Task: estimate the DFT-r2SCAN result for NaCuO in I4/mmm, No. 139.
Answer: mass density 3.83 g/cm3, formation energy ΔE_cp relative to the most competing phases -49 meV/atom and E_coh per atom 3.71 eV per atom

Q: What does r2SCAN0 give for Hf7Sn8TcF48 in Fm-3m, No. 225?
A: The mass density is 3.95 g/cm3 and the formation energy ΔE_cp relative to the most competing phases is 85 meV/atom.

Q: What does r2SCAN+rVV10 give for InSb2Se in P-1, No. 2?
A: The mass density is 5.53 g/cm3, the formation energy ΔE_cp relative to the most competing phases is 71 meV/atom and the E_coh per atom is 2.97 eV per atom.

Q: What does r2SCAN+rVV10 give for RbNa5Bi2 in P3m1?
A: The mass density is 3.77 g/cm3, the formation energy ΔE_cp relative to the most competing phases is 27 meV/atom and the E_coh per atom is 1.92 eV per atom.